Calculated properties

1. orthorhombic MoGe2: DFT-r2SCAN D_calc 8.50 g cm⁻³, formation energy with respect to competing phases -75 meV atom⁻¹, cohesive energy 4.61 eV atom⁻¹, total DOS at the Fermi energy 0.10 per eV per atom; vs experiment: MoGe2 (β, MoSi2 type, I4/mmm): density = 8.91 g/cm³ (X-ray)
2. KNa2CuO2 [#107]: DFT-r2SCAN D_calc 2.98 g cm⁻³, cohesive energy 3.33 eV atom⁻¹